Task: estimate the r²SCAN+rVV10 result for the ligand transfer O* + POCl3 → O-POCl2* + Cl*, which hands Cl to a top In atom (originally bonded to 5 O) on clean In2O3(111) surface of the bixbyite phase (1.78 nm² surface cell) (remark: the ligand ends on another atom).
Answer: final-state Cl-In distance between the intended bonding atoms 3.71 Å and P-O distance of the newly formed bond in the product 1.54 Å